Simulation summary

Li3CmBi2 [P-3m1]
functional: DFT (r2SCAN)
ε″ (interband, 3 eV): 14
ε″ (interband, 5 eV): 11

TiNiP [Pnma]
functional: DFT (r2SCAN)
ε″ (interband, 3 eV): 17
ε″ (interband, 5 eV): 8.3

LaNiPt [P$\bar{6}$m2]
functional: DFT (r2SCAN)
ε″ (interband, 0.5 eV): 42
ε″ (interband, 0.75 eV): 27
ε″ (interband, 1 eV): 27
ε″ (interband, 1.25 eV): 28
ε″ (interband, 1.5 eV): 29
ε″ (interband, 2 eV): 22

ScRu$_3$C [Pm$\bar{3}$m]
functional: DFT (r2SCAN)
ε″ (interband, 3 eV): 33
ε″ (interband, 5 eV): 10

WRh$_2$Pd [Pmmn]
functional: DFT (r2SCAN)
ε″ (interband, 3 eV): 35
ε″ (interband, 5 eV): 9.7

Sr$_3$Hf$_2$ZrAs$_6$ [C2/m]
functional: DFT (r2SCAN)
ε″ (interband, 3 eV): 5.9
ε″ (interband, 5 eV): 10

Ti3N [R-3c]
functional: DFT (r2SCAN)
ε″ (interband, 0.5 eV): 33
ε″ (interband, 0.75 eV): 35
ε″ (interband, 1 eV): 33
ε″ (interband, 1.25 eV): 31
ε″ (interband, 1.5 eV): 25
ε″ (interband, 2 eV): 22

PdPt6B3 [P1]
functional: DFT (r2SCAN)
ε″ (interband, 3 eV): 15
ε″ (interband, 5 eV): 8.2